According to transition-state theory on r2SCAN+rVV10, the reaction Ru(tmm)(CO)3 → Ru(tmm)(CO)2* + CO (Ru(tmm)(CO)3 = tricarbonyl(trimethylenemethane)ruthenium) at a full inhibitor layer of aniline (bound by aniline → C6H6N* + H*; 1.7 per nm²) on bare amorphous HfO2 (1.19 nm² cell, gas at 10 Pa) (remark: not checked against measurements; an unconfirmed saddle; one patch of a glass that a learned potential made; with estimated vibrations) has an Arrhenius activation energy Ea with the adsorbed state as initial state, T = 250 °C of 1.91 eV, a log₁₀ of the Arrhenius prefactor for the surface reaction starting from the adsorbed state, in s⁻¹, at 250 °C of 12.7, a base-10 logarithm of the unimolecular rate constant from the adsorbed state in s⁻¹ at 250 °C of -5.7, a log kb (base 10, backward reaction, s⁻¹) at 250 °C of 6.4 and a log10 of the reactive sticking coefficient at 250 °C of -16.9.

At the transition-state theory on HSE06-D3(BJ)//r2SCAN+rVV10 level, the reaction CCTBA → Co2(CO)5(C6H10)* + CO (CCTBA = dicobalt hexacarbonyl tert-butylacetylene) at a full inhibitor layer of (dimethylamino)trimethylsilane (bound by SiMe3(NMe2) + H* → SiC3H9* + C2H7N; 2.8 per nm²) on non-crystalline SiO₂ with 4.1 surface OH groups per square nanometer (1.45 nm² cell, gas at 10 Pa) (remark: not checked against measurements; from a constrained structure, not a true saddle; its electronic state is in doubt; one patch of a glass that a learned potential made; the slab has a lower form; with estimated vibrations) shows an Arrhenius activation energy Ea with the adsorbed state as initial state, T = 250 °C of 4.05 eV, a base-10 logarithm of the unimolecular rate constant from the adsorbed state in s⁻¹ at 250 °C of -24.5 and a log10 of the reactive sticking coefficient at 250 °C of -38.0.

According to transition-state theory on rev-vdW-DF2//r2SCAN+rVV10, the reaction Mo(cht)(CO)3 → Mo(cht)(CO)2* + CO* (and then CO leaves to the gas; Mo(cht)(CO)3 = tricarbonyl(cycloheptatriene)molybdenum) at a full inhibitor layer of bis(dimethylamino)dimethylsilane (bound by SiMe2(NMe2)2 → SiC4H12N* + C2H6N*; 1.1 per nm²), less one molecule per cell, on bare TiN(100) (1.78 nm² cell, gas at 10 Pa) (remark: not checked against measurements; a spectator ligand has slipped on or left its metal; with estimated vibrations) has an Arrhenius activation energy Ea with the adsorbed state as initial state, T = 250 °C of 0.48 eV, a base-10 logarithm of the unimolecular rate constant from the adsorbed state in s⁻¹ at 250 °C of 8.5, a log kb (base 10, backward reaction, s⁻¹) at 250 °C of 5.7 and a log10 of the reactive sticking coefficient at 250 °C of 0.0.